First-principles data

compound; case; functional; remark; result
a free-standing (100) film of 6 cation layers cut from polar orthorhombic (Pca21) HfO2; polar axis c, with 2 HF taken up on each face per 25 Å² cell; LDA on r2SCAN+rVV10 geometries; "not checked against measurements; the bare film is only metastable"; energy change from the bare film (per HF taken up, negative if favorable) -2.356 eV
isolated slab with 12 metal-atom layers built from bulk ferroelectric Pca21 Hf0.5Zr0.5O2 in the (011) orientation; polar axis along c, alternating Hf and Zr planes, 3 H2O adsorbed on each surface and 1 H⁺ transferred from the positive to the negative surface per 37 Å² cell; r2SCAN+rVV10; "not checked against measurements; the bare film is only metastable"; energy change from the bare film (per cell, taking up H2O, negative if favorable) -11.149 eV